Simulation summary

r2SCAN run on Al1 F1 O3 Sr2 (P4/nmm) finished: average volume per atom = 13 Å3/atom
r²SCAN+rVV10 run on As1 H1 O2 (Pna21) finished: modulus of rigidity = 10 GPa, Young's modulus E = 26 GPa
r²SCAN, averaged at 300 K, over all directions run on Lu2GeI2 (R-3m) finished: average effective mass of holes = 0.83 m0
r2SCAN run on zinc-blende ZnS finished: total (electronic + ionic) dielectric constant = 8 [lab value: static permittivity 8.6 (β, 300 K)]
r²SCAN+U run on CrGeO4 (C2/m) finished: magnetic moment = 0.3 μB/atom
r2SCAN run on Co2CuGe2 (Pmma), (013) surface finished: specific surface energy = 1.5 J/m²
PBEsol run on Au1 Ca1 Ga1(201) surface (Pnma) finished: specific surface energy = 0.9 J/m²
r2SCAN run on O10 Sr5 Ta2(011) surface (P21) (remark: perhaps lowered by a distortion) finished: specific surface energy = 1.0 J/m²